Calculated properties

## triclinic K8Li3Cr4O16 (P1)
r2SCAN+U results
density of states at the Fermi energy: 0.29 per eV per atom